Crystal & Case & Method & Remark & Electron barrier change due to interface doping, Φ_Bn(doped) − Φ_Bn(clean) [eV] \\
\hline
Zr in place of Mo at the interface of MoSi2(001) on Si(110) & 0.8×10¹⁴ per cm² & r2SCAN & an idealized interface; this method failed its lab check & 0.00 \\
interfacial antimony impurity on silicon lattice sites, epitaxial CoSi2(111) on Si(111), type A & incorporated dose: 1.95x10^14 at/cm2 & r2SCAN & an idealized interface; this method failed its lab check & -0.12 \\
Al in place of Ga at the interface of Au(001) on GaAs(001) & 1.56×10¹⁴ per cm² & HSE06 & a coarse k-mesh; an idealized interface; the same calculation in r2SCAN failed its lab check on Si and Ge & 0.03 \\
Si in place of Ge at the interface of NiGe(212) on Ge(001) & 1.55×10¹⁴ per cm² & HSE06 & a coarse k-mesh; an idealized interface; the same calculation in r2SCAN failed its lab check & 0.02 \\
P_Si at the Ti(0001)/4H-SiC(0001) interface & incorporated dose: 3.05x10^14 at/cm2 & r2SCAN & a lone dopant may differ; an idealized interface; this method failed its lab check on Si and Ge & -0.34 \\
Te substituting for Si at the C49-TiSi2(010)/Si(001) interface & incorporated dose: 0.84x10^14 at/cm2 & r2SCAN & an idealized interface; this method failed its lab check & 0.11 \\
Bi in place of Si at the interface of NiSi(212) on Si(001) & 1.69×10¹⁴ per cm² & HSE06 & a lone dopant may differ; an idealized interface; the same calculation in r2SCAN failed its lab check & -0.22 \\
interstitial O at the NiGe(212)/Ge(001) interface & incorporated dose: 1.55x10^14 at/cm2 & r2SCAN & another sort of site lies lower; the Fermi level reaches a band edge; an idealized interface; this method failed its lab check & -0.01 \\
Ga in place of Si at the interface of C49-TiSi2(021) on Si(110) & 0.6×10¹⁴ per cm² & r2SCAN & an idealized interface; this method failed its lab check & 0.06 \\
Sb in place of Ge or Si at the interface of CoSi2(001) on Si0.5Ge0.5(001) & 1.62×10¹⁴ per cm² & HSE06 & a nearly equal site gives another shift; an idealized interface; the same calculation in r2SCAN failed its lab check & -0.44 \\
WSi2(110)/Si(001) interface with As substituted for Si & incorporated dose: 1.12x10^14 at/cm2 & r2SCAN & a nearly equal site gives another shift; an idealized interface; this method failed its lab check & -0.21 \\
S-doped CoSi2/Si(001) interface, 7-fold model (S on Si site) & incorporated dose: 0.84x10^14 at/cm2 & r2SCAN & another sort of site lies lower; an idealized interface; this method failed its lab check & -0.09 \\
In in place of Ga at the interface of ErAs(001) on GaAs(001), ending in As & 1.56×10¹⁴ per cm² & HSE06 & the Fermi level reaches a band edge; a coarse k-mesh; an idealized interface; the same calculation in r2SCAN failed its lab check on Si and Ge & 0.01 \\
interfacial Mo_Co in CoSi2(110)/Si(110) & incorporated dose: 1.59x10^14 at/cm2 & r2SCAN & another sort of site lies lower; an idealized interface; this method failed its lab check & -0.04 \\
Se in place of Ge or Si at the interface of PtSi(110) on Si0.5Ge0.5(111) & 1.25×10¹⁴ per cm² & r2SCAN & the Fermi level reaches a band edge; an idealized interface; this method failed its lab check & -0.09 \\
W in place of Ti at the interface of C54-TiSi2(010) on Si(001) & 1.35×10¹⁴ per cm² & r2SCAN & an idealized interface; this method failed its lab check & 0.03 \\